Formula  System  Theory  Remark  ¹⁷O NMR quadrupolar coupling parameter C_Q [MHz]
a-InGaZnO<sub>4</sub> obtained at a quenching rate of 270 K ps⁻¹  O atom (bonded to 3 In and 1 Ga; 2.80 Å from the defect) at an O vacancy holding two H (charge 0; as two H on metals; the missing O was bonded to 1 In, 1 Ga and 2 Zn; nearest metals Ga at 1.8 Å, Zn at 2.0 Å, In at 2.2 Å, Zn at 2.3 Å and In at 3.6 Å)  LAK on r²SCAN geometries  such values missed their lab check; a learned potential made the glass  2.22